| compound | space group | case | functional | remark | result |
|---|---|---|---|---|---|
| SiGeBi2Se6 | P31m | - | HSE06+D3(BJ) | - | bulk modulus 33 GPa |
| InGa2P2As | #119 | under biaxial strain of +1.2% in the (001) plane | PBEsol | - | atomic volume 22.9 Å3/atom |
| FePb3SeTe3 | #160 | - | r²SCAN | not the ground state | atomic volume 30.1 Å3/atom |
| Li3NbS4 | #215 | - | PBEsol | - | lowest zone-center optical phonon frequency (negative if imaginary) 87.82 1/cm |